Calculated properties

formula  case  method  remark  +1/0 transition energy with respect to the valence-band top of monoclinic HfO₂ [eV]
hydrogen at an interstitial site near the junction of monoclinic-phase HfO₂(001) and amorphous SiO₂  amorphous SiO₂ layer, 3.4 Å away from interface 2, bonded to 1 oxygen when the charge is +1 and to 1 silicon when it is -1  r2SCAN meta-GGA  one site in one model; one charge is only metastable; its depth differs with its charge; the same calculation in HSE06 missed its lab check  4.66